Simulation summary

Compound & Case & Functional & N effective coordination number & Mean bond length of nitrogen atoms [angstrom] \\
\hline
w-Al₀.₇₅Sc₀.₂₅N with 6.25% Zr and 2.08% compensating vacancies on the cation sublattice & (0001) film, +2% epitaxial strain, one Al₃₂Sc₁₂Zr₃N₄₈ SQS supercell & r2SCAN+rVV10 & 3.7 & 1.960 \\
layered hexagonal (held flat) Al0.67Sc0.33N with B on 2.08% of the cation sites & stress-free, one quasi-random Al31Sc16BN48 cell & r2SCAN+rVV10 & 4.2 & 1.976 \\
wurtzite GaN with Li on 12.5% of the cation sites and Si on 25% of the cation sites & stress-free, one quasi-random Ga30Si12Li6N48 cell & r2SCAN+rVV10 & 3.6 & 1.876 \\
zinc- and titanium-codoped wurtzite GaN, with 8.33% and 8.33% of cation sites occupied, respectively & (0001) film, 0% epitaxial strain, one Ga₄₀Zn₄Ti₄N₄₈ SQS supercell & r2SCAN+rVV10 & 4.0 & 1.948 \\
boron- and yttrium-codoped wurtzite AlN, with 12.5% and 12.5% of cation sites occupied, respectively & fully relaxed, single Al₃₆B₆Y₆N₄₈ SQS & r2SCAN+rVV10 & 3.0 & 1.796 \\
(Mg, O)-codoped rock-salt AlN with 4.17% of the cations replaced by Mg and 4.17% of the anions by O & fully relaxed, single Al₄₆Mg₂N₄₆O₂ SQS & r2SCAN+rVV10 & 6.0 & 2.018 \\
zinc blende AlN with Zn on 16.7% of the cation sites and Si on 16.7% of the cation sites & stress-free, one quasi-random Al32Zn8Si8N48 cell & r2SCAN+rVV10 & 3.7 & 1.868 \\
zb-Al₀.₇₅Sc₀.₂₅N with 6.25% of the cations replaced by Zn and 2.08% of the N sites left vacant for charge compensation & fully relaxed, single Al₃₃Sc₁₂Zn₃N₄₇ SQS & r2SCAN+rVV10 & 3.9 & 1.935 \\